Formula  Space group  System  Functional  Remark  Result  expt.
Na14Mn2O9  P-3, no. 147  neutral O vacancy defect (site 2 of 3), calculated in a cell of 25 atoms  DFT (PBEsol)  -  net spin magnetic moment per cell 10 μB; largest atomic spin magnetic moment 4.081 μB  -
1T-NiTe2  P-3m1  (10-10) surface, 10.0 Å film  DFT (PBEsol)  -  surface formation energy 0.6 J m⁻²  -
wurtzite CdTe  P63mc  -  DFT (PBE)  -  a 4.658 Å; unit-cell parameter c 7.639 Å; density ρ 5.552 g cm⁻³; avg. NN distance rNN 2.855 Å; separation of the closest pair of atoms 2.855 Å  a = 4.6, c = 7.5 Å (wurtzite), density 5.9 g/cm³ (wurtzite, 300 K)
Pb2SnTiO6  P4mm, no. 99  Ta-on-Sn substitution, 1/4 substitution  PET-OMat-S+D3(BJ) (machine-learned potential)  -  substitution energy -4.2 eV  -
Zn3SSeTe  P3m1, no. 156  neutral Te antisite on the Se site, 24-atom supercell, elemental reference states  DFT (PBEsol)  -  formation energy 0.7 eV  -
BiSb3Te6  Cm, no. 8  neutral Te vacancy defect (next to 2 Bi), calculated in a cell of 30 atoms  SCAN  doubtful: the average over energy may be far from the value at the Fermi level itself, and can even change the other way  average DOS within approximately ±0.4 eV of the Fermi level 0.165 states/eV per atom  -
ordered Ta0.5Nb0.5As0.5P0.5  Pc, no. 7  -  DFT (PBEsol)  -  isotropic shear modulus μ (Hill approximation) 113.3 GPa; E_Hill 285.4 GPa; Poisson's ratio (Voigt–Reuss–Hill average) 0.259  -
Ta6AuSb  Pm-3, no. 200  -  DFT (PBE)  -  density ρ 15.90 g cm⁻³; avg. NN distance rNN 2.711 Å; a 5.274 Å; average distance from Sb to its 12 nearest neighbors 2.949 Å; average distance from Au to its 12 nearest neighbors 2.947 Å  -
LiInO2  I41/amd  (110) surface, 9.2 Å film  DFT (PBEsol)  -  surface formation energy 1.5 J m⁻²  -
ordered Cd0.5Hg0.5Se0.5Te0.5  P3m1, no. 156  neutral Hg antisite on the Se site, 36-atom supercell, elemental reference states  DFT (PBEsol)  -  formation energy 2.5 eV  -
TaV3Nb2N6  P-6, no. 174  -  DFT (PBEsol)  -  formation energy per atom -1.3 eV per atom  -
Mg2Zn  P-62m, no. 189  -  PET-OMat-S (machine-learned potential)  -  volume 20 Å³ per atom  -
Zn4S3O  P3m1  -  MACE-MPA-0 (machine-learned potential)  doubtful: the cell and its end members may not have kept one structure  energy of mixing ΔE_mix (reference states: ZnO and ZnS, both in space group P63mc) 93.09 meV per atom  -
lonsdaleite (C)  -  neutral F interstitial, 72-atom supercell, elemental reference states  DFT (PBEsol)  -  formation energy 11.6 eV  -
VMo3N4  P-3m1, no. 164  -  r2SCAN meta-GGA  -  average DOS within approximately ±0.4 eV of the Fermi level 0.417 states/eV per atom  -
InGaZnO4  R3m, no. 160  Cd-on-Ga substitution, 1/4 substitution  r2SCAN meta-GGA  -  largest atomic spin magnetic moment 0.240 μB  -